{"formula": "Ir deposition on an Ir(111) substrate by thermal ALD with sequential exposures to IrCl(CO)₃ and then N₂O", "case": "doses: 10 Pa for 2 s then 100 Pa for 10 s, with 5 s purges", "xc": "a mean-field microkinetic model on optB88-vdW//rev-vdW-DF2 (worse than guessing on published processes)", "remark": "this model missed its lab check; the model has no sink for the precursor's carbon, so any that stays limits growth; no growth of Ir, with solid IrO2 favoured; that may be false, as this functional puts deposition too far uphill", "net Ir growth per cycle (100 °C) [atoms/nm²]": 0.00}